Simulation summary

C interstitial at the Σ9 [1-10](114) symmetrical tilt boundary in bcc Mo, one C atom per 0.21 nm² of boundary, pulled along its normal at 0 K with the lateral lattice held, 36-site bicrystal 4.5 Å across at its narrowest with boundaries 14 Å apart, strain counted from the clean bicrystal's length, tension positive by RPBE → σn at ε = 18% 33.8 GPa
substitutionally Pb-doped Σ5 (210)[001] symmetric tilt GB in fcc Al, one Pb atom per 0.18 nm² of boundary, pulled along its normal at 0 K with the lateral lattice held, 32-site bicrystal 4.0 Å across at its narrowest with boundaries 15 Å apart, strain counted from the clean bicrystal's length, tension positive by RPBE → σn at ε = 0% -5.3 GPa, σn at ε = 3% -2.2 GPa, σn at ε = 6% 0.4 GPa, σn at ε = 9% 2.3 GPa, σn at ε = 12% 3.3 GPa, σn at ε = 15% 4.1 GPa
Sb substituting for Cu at the Σ5 (310)[001] symmetric tilt grain boundary in fcc Cu, one Sb atom per 0.20 nm² of boundary, pulled along its normal at 0 K with the lateral lattice held, 40-site bicrystal 3.6 Å across at its narrowest with boundaries 12 Å apart, strain counted from the clean bicrystal's length, tension positive by RPBE (remark: not fully relaxed) → σn at ε = 18.75% 7.8 GPa, σn at ε = 19.5% 7.9 GPa, σn at ε = 21% 7.6 GPa
interstitial carbon impurity at the Σ3 (111)[1-10] symmetric tilt grain boundary in body-centered cubic tungsten, one C atom per 0.17 nm² of boundary, pulled along its normal at 0 K with the lateral lattice held, 30-site bicrystal 4.5 Å across at its narrowest with boundaries 14 Å apart, strain counted from the clean bicrystal's length, tension positive by RPBE → σn at ε = 0% -2.8 GPa, σn at ε = 3% 10.4 GPa, σn at ε = 6% 20.5 GPa, σn at ε = 9% 27.8 GPa, σn at ε = 12% 32.8 GPa